compound & space group & case & theory & remark & formation energy per atom [eV/atom] & experiment \\
\hline
orthorhombic MgZnSiO4 & Imma & - & r2SCAN meta-GGA & - & -2.64 & - \\
orthorhombic NbMoIr2Si2 & Pmc21 & - & RPBE & doubtful: it includes the strain energy of another functional's geometry & -0.64 & - \\
W2TaMoSe8 & - & two-dimensional structure & r2SCAN meta-GGA & doubtful: it includes the strain energy of another functional's geometry & -0.70 & - \\
trigonal SiH & P-3m1 & two-dimensional structure, layer number N = 1 & PET-OMat-S (machine-learned potential) & doubtful: it includes the strain energy of another functional's geometry & 0.02 & - \\
monoclinic CdHg4ZnSe3Te3 & Cm & - & DFT (PBEsol) & - & -0.26 & - \\
trigonal K3NaTe2O8 & P-3m1 & - & revPBE+D3 & doubtful: it includes the strain energy of another functional's geometry & -1.47 & - \\
SiC & C2/m & - & r2SCAN meta-GGA & - & 0.22 & SiC (phase not stated): formation enthalpy = -67 kJ/mol (298 K) \\
monoclinic Pt2SSe3 & C2/m & - & PET-MAD-S 1.6 (machine-learned potential) & doubtful: it includes the strain energy of another functional's geometry & -0.43 & - \\